Calculated properties

Calculations on Fr4FeSbCl12 (P4/mmm) with r2SCAN+U+rVV10 shifted to the HSE06 gap yield a refractive index for 589 nm light polarised normal to the c axis of 1.96 and an index of refraction along c at a wavelength of 589 nm of 1.97.
Calculations on Ti4BCl6 (P-42_1m) with r2SCAN+U shifted to the HSE06 gap yield a refractive index for 589 nm light polarised normal to the c axis of 2.63 and an index of refraction along c at a wavelength of 589 nm of 2.17.
Calculations on Hg2CdSeS2 (Cmc2_1) with r2SCAN+rVV10 shifted to the HSE06 gap yield a refractive index n along [100] at λ = 589 nm of 2.73, a b-axis refractive index at 589 nm of 2.71 and an index of refraction along c at a wavelength of 589 nm of 2.74.
With r2SCAN+rVV10 shifted to the HSE06 gap, we obtain for NaHgOsO4 (Cmcm) a refractive index n along [100] at λ = 589 nm of 2.20, a b-axis refractive index at 589 nm of 2.14 and an index of refraction along c at a wavelength of 589 nm of 2.08.
Calculations on Rb2TlMgF5 (Immm) with r2SCAN shifted to the HSE06 gap yield a refractive index n along [100] at λ = 589 nm of 1.60, a b-axis refractive index at 589 nm of 1.59 and an index of refraction along c at a wavelength of 589 nm of 1.60.
Calculations on TlPuH2Cl8 (P-1) with r2SCAN+rVV10 shifted to the HSE06 gap yield an index of refraction at 589 nm for light polarized 48° from the c-axis of 2.00, a refractive index at 589 nm in a direction 43° from the a axis of 2.15 and a refractive index at 589 nm for light polarized at 31° to b of 2.22.
With r2SCAN+rVV10 shifted to the HSE06 gap, we obtain for CH5NaO6P2 (P2_1/c) an index of refraction at 589 nm for light polarized 14° from the c-axis of 1.55, a b-axis refractive index at 589 nm of 1.59 and a refractive index at 589 nm in a direction 47° from the a axis of 1.59.
With r2SCAN shifted to the HSE06 gap, we obtain for Ba3Er2O5F2 (I4/mmm) a refractive index for 589 nm light polarised normal to the c axis of 1.86 and an index of refraction along c at a wavelength of 589 nm of 1.84.